RPBE predicts that a 4-atom Ir cluster on TiN(111), with a full layer of O in the places of the next N, and H on one O in three (no reaction with the surface) (remark: the same calculation in r2SCAN+rVV10 missed its lab check; a larger cell may hold a lower, longer shape; rests on an intact structure that is metastable against reacting with the surface; an idealized termination; the flat form isn't level) has an energy of the heaped or upright form less the flat-lying form of -1.12 eV.